Calculated properties

[r²SCAN] normal spinel Mg₂SnO₄ (remark: without LO-TO splitting): highest Γ-point phonon frequency = 725 1/cm
[LDA] CsCdClI₂ (Pmmm), +1% biaxial strain in (010), no Poisson relaxation: orientationally averaged effective hole mass (harmonic average) = 0.628 m₀